Calculated properties

an O vacancy near the interface of amorphous Al2O3 on amorphous SiO2 (0.5 Å into the amorphous SiO2 from interface 1) was studied in HISS (remark: one site in one model; the defect moves or rebonds away from this site; the same calculation in HSE06 missed its lab check), where its transition level above valence band of amorphous Al2O3 (0/-2) equals 6.08 eV.